Calculated properties

r²SCAN gives an O atom (bonded to 2 In and 1 Ga; to 2 In and 2 Ga without the defect; 3.73 Å from the defect) at interstitial H (charge -1; as a hydroxyl; nearest metals Ga at 2.4 Å, Zn at 2.7 Å, Ga at 2.8 Å, Zn at 2.8 Å and Zn at 3.0 Å) in amorphous 3:1:1 indium-gallium-zinc oxide (remark: such values missed their lab check; a learned potential made the glass; it may ionize in a larger cell; metals trap two of the electrons, and in HSE06 such forms are almost never as stable as charge +1; includes a lasting rearrangement of the glass) a C_Q(¹⁷O) of 3.43 MHz and an asymmetry η_Q of the quadrupole coupling tensor of 0.43.